Simulation summary

Hf2CAs (space group P63/mmc, no. 194) | HSE06 | theoretical band gap: 0.0 eV